Calculated properties

Y-124 (Ba₂YCu₄O₈), Li on the Cu site (site 1 of 2), 12.5% Li; DFT-HSE06; density of states within about 0.4 eV of the Fermi level: 0.138 states/eV per atom
CaAu₄Ag₂ (space group I4/mmm); HISS; density of states within about 0.2 eV of the Fermi level: 0.249 states/eV per atom